PBEsol run on Ti diffusion along the (10-13)[1-210] symmetric tilt grain boundary in hcp Ru (remark: the same calculation in r2SCAN missed its lab check) finished: E_seg relative to the most stable bulk Ru site (negative = bound) = -0.44 eV